PBEsol gives randomly placed N vacancies in Ta2N [P-3m1] (3.0 per 100 lattice sites, or 9% of the N sites) a theoretical density of 15.8 g cm⁻³ and a volume change relative to the perfect crystal with the same number of lattice sites (uncertainty at least 0.5 percentage points) of -0.7 %.
r²SCAN+rVV10 gives wurtzite ZnO with Na on 4.17% of the cation sites and Ga on 4.17% of the cation sites (stress-free, one quasi-random Zn44Na2Ga2O48 cell) a calculated density of 5.615 g cm⁻³, an effective polar-mode frequency perpendicular to the c-axis of 402 cm^-1 and an effective frequency of polar phonons polarized along c of 377 cm^-1.
PBEsol predicts that amorphous ScAl (melt-quenched) (remark: not fully relaxed; a learned potential made the glass) has a mass per unit volume of 2.98 g cm⁻³ and a volume change from the Pm-3m crystal with as many atoms (uncertain by 0.5 points or more) of 6.5 %.
r²SCAN+rVV10 gives Li-Hf co-doped wurtzite GaN with 8.33% Li and 16.7% Hf on the cation sites (stress-free, one quasi-random Ga36Hf8Li4N48 cell) a calculated density of 6.745 g cm⁻³, an effective polar-mode frequency perpendicular to the c-axis of 526 cm^-1 and an effective frequency of polar phonons polarized along c of 479 cm^-1.
r²SCAN+rVV10 predicts that the polar o-phase of Hf0.5Zr0.5O2 (Pca2₁) ((011) film at -2% biaxial strain, one quasi-random Hf16Zr16O64 cell) has a calculated density of 8.451 g cm⁻³ and an effective phonon frequency of the polar modes of 323 cm^-1.
r²SCAN+rVV10 predicts that wurtzite Al0.67Sc0.33N:Ca (6.25% of cation sites) with compensating N vacancies (2.08% of N sites) (stress-free, one quasi-random Al29Sc16Ca3N47 cell) has a calculated density of 3.334 g cm⁻³, an effective polar-mode frequency perpendicular to the c-axis of 569 cm^-1 and an effective frequency of polar phonons polarized along c of 457 cm^-1.
rev-vdW-DF2 gives solid Ir(C6H10)(C5H5) (C6H10 has SMILES C=C(C)C(=C)C) (molecular crystal, space group P21/c, 4 formula units per primitive cell, hypothetical packing copied from the Co analogue) a crystal density of 2.328 g cm⁻³, a unique-axis length of 7.772 angstrom and a frequency of the lowest optical mode at the Γ point of 23 cm^-1.
r²SCAN+rVV10 gives P42/nmc-phase ZrO2 whose cation sites are 12.5% In and whose O sites are 3.12% vacant, the vacancies compensating the dopant (stress-free, one quasi-random Zr28In4O62 cell) a calculated density of 6.187 g cm⁻³ and an effective phonon frequency of the polar modes of 213 cm^-1.
r²SCAN+rVV10 predicts that Pca21-phase Hf0.5Zr0.5O2 doped with 3.12% La and 3.12% Al (cation-site basis) and containing 1.56% compensating O vacancies (O-site basis) (stress-free, one quasi-random Hf15Zr15LaAlO63 cell) has a calculated density of 8.080 g cm⁻³ and an effective phonon frequency of the polar modes of 303 cm^-1.
r²SCAN+rVV10 predicts that Ca-doped m-Hf0.5Zr0.5O2 (P21/c), 6.25 cat% Ca, with 3.12% compensating O vacancies (stress-free, one quasi-random Hf15Zr15Ca2O62 cell) has a calculated density of 7.593 g cm⁻³ and an effective phonon frequency of the polar modes of 343 cm^-1.
r²SCAN+rVV10 predicts that Mg-W co-doped wurtzite AlN with 12.5% Mg and 4.17% W on the cation sites (stress-free, one quasi-random Al40Mg6W2N48 cell) has a calculated density of 3.635 g cm⁻³, an effective polar-mode frequency perpendicular to the c-axis of 630 cm^-1 and an effective frequency of polar phonons polarized along c of 558 cm^-1.
r²SCAN+rVV10 gives the tetragonal (P42/nmc) phase of ZrO2 with cation-site Gd on 3.12% of cation sites and anion-site F on 1.56% of anion sites (stress-free, one quasi-random Zr31GdO63F cell) a calculated density of 6.156 g cm⁻³ and an effective phonon frequency of the polar modes of 205 cm^-1.
r²SCAN+rVV10 predicts that polar Pca2₁ ZrO2 with cation-site Ta and anion-site N fractions of 12.5% and 6.25% respectively (stress-free, one quasi-random Zr28Ta4O60N4 cell) has a calculated density of 6.635 g cm⁻³ and an effective phonon frequency of the polar modes of 308 cm^-1.
r²SCAN+rVV10 predicts that t-phase Hf0.5Zr0.5O2 (space group P42/nmc) with 6.25 cation% Ge (clamped to the polar phase's (111) plane at +2% biaxial strain, in its own lowest orientation, one quasi-random Hf15Zr15Ge2O64 cell) (remark: the tetragonal cell is distorted, and is tetragonal only on average) has a calculated density of 8.002 g cm⁻³ and an effective phonon frequency of the polar modes of 251 cm^-1.
r²SCAN+rVV10 predicts that Ca-doped m-HfO2 (P21/c), 3.12 cat% Ca, with 1.56% compensating O vacancies (clamped to the polar phase's (111) plane at +3% biaxial strain, in its own lowest orientation, one quasi-random Hf31CaO63 cell) has a calculated density of 10.111 g cm⁻³ and an effective phonon frequency of the polar modes of 333 cm^-1.
r²SCAN+rVV10 predicts that t-phase Hf0.5Zr0.5O2 (space group P42/nmc) with 12.5 cation% Ce (clamped to the polar phase's (111) plane at 0% biaxial strain, in its own lowest orientation, one quasi-random Hf14Zr14Ce4O64 cell) (remark: the tetragonal cell is distorted, and is tetragonal only on average) has a calculated density of 8.116 g cm⁻³ and an effective phonon frequency of the polar modes of 226 cm^-1.